DFT results

At the PBEsol level, the band of the O-H stretch of weakly hydrogen-bonded OH bonded to Ga (one mode per cell) at the reacting site before the step O-H* + O-AlMe2* → (O)2AlMe* + CH4 (earlier: AlMe3 monomer binds at O-H and loses Me as CH4) on amorphous InGaZnO4 surface model (OH coverage = 6.9 nm⁻²) (1.2 nm² cell) (remark: one small patch, and a learned potential made the glass) shows a mean length of the stretching bonds of 0.978 Å. At the r2SCAN+rVV10 level, an isolated slab of 10 cation layers cleaved from bulk rutile TiO2 (P42/mnm) along the (001) plane (2×2 cell, with 8 HF taken up on each face per 84 Å² cell) (remark: the same calculation in HSE06 missed its lab check; sensitive to the arrangement of H; the k-mesh can miss a band edge) shows an ionisation energy (from the bulk band edge, face with the higher vacuum level) of 7.68 eV and an ionisation energy (from the bulk band edge, face with the lower vacuum level) of 7.66 eV. According to rev-vdW-DF2, atomic H adsorbed on Ru(10-15) precovered with 1.8 dmbd per nm² (1.69 nm² cell, dmbd: 2,3-dimethylbutadiene) (remark: this method missed its lab check on clean surfaces) has a formation energy (against H2(g)) of -0.65 eV. At the PBE0-D3(BJ)/SMD//B3LYP-D4 with no outer waters level, the aqueous conversion of [Zn(C2H3O2)3(H2O)3]⁻ (octahedral, singlet, ligand bound by 3 carboxyl O) to [Zn(C2H3O2)3(H2O)2]⁻ (trigonal bipyramidal, singlet, ligand bound by 3 carboxyl O) (balanced by liquid water; ligand, in any protonation state: acetate) (remark: not checked against measurements) shows a standard Gibbs energy change at 25 °C of -14.5 kJ/mol. According to HISS, interstitial O near the Si(001)/HfO2 interface (0.6 Å into the Si from interface 2, the lower (001) face of Si against HfO2, bonded to 2 Si at charge 0, bonded to 1 Hf + 1 Si at charge -2, Fermi level at the VBM of Si, against O2 molecules) (remark: one site in one model; its rebonding leaves an atom further out short of a bond; its depth differs with its charge; not checked against measurements) has a formation energy (charge -2) of -0.69 eV. According to LAK on r2SCAN geometries, an O atom (bonded to 3 Ga at 1.85 to 1.95 Å) (the 3rd highest in coupling of 3 such) in amorphous-phase Ga2O3 (defect-free, quenched sample 6) (remark: such values missed their lab check; a learned potential made the glass) has a quadrupole coupling C_Q of ¹⁷O of 2.08 MHz. According to (RPA+rSE)@PBEsol//r2SCAN+rVV10, the reaction H2O(g) → O(surface) + H2(g) on Ge(100)-(2×1) with singly H-capped dimer atoms and 3.1 O/nm² adsorbed (1.28 nm² cell) (remark: r2SCAN+rVV10 missed its lab check on metals; a rebuilt layer, which a real surface needn't reach) has a mean reaction energy (from zero up to this coverage) of -0.39 eV. According to r2SCAN on HSE06 geometries, a germanium-vacancy complex in diamond (carbon) (charge -1, spin 1/2, about C2h symmetry, nucleus: C with 4 C at 1.52 to 1.55 Å, 2.44 Å from the atom with the most spin, mean of 4 alike) has a net spin on the atom (in its Voronoi cell) of 0.015 electrons.